Crystal & Case & Functional & Remark & Stable charge state across the Si$_{0.5}$Ge$_{0.5}$ band gap [e] \\
\hline
O vacancy near the HfO$_{2}$/SiO$_{2}$/Si$_{0.5}$Ge$_{0.5}$(001) interface (Si$_{0.5}$Ge$_{0.5}$ strained to Si) & 0.1 Å into the amorphous SiO2 from interface 1, the upper (001) face of Si0.5Ge0.5 against SiO2, at a site bonded to 2 Si & HISS & one site in one model; shallow levels aren't counted & 0.00 \\
O vacancy near the SiO$_{2}$/Si$_{0.5}$Ge$_{0.5}$(001) interface, with Si$_{0.5}$Ge$_{0.5}$ strained to Si & interface 2, depth 4.5 Å into a-SiO$_{2}$, 2 silicon neighbors & TASK & one site in one model; shallow levels aren't counted & 0.00 \\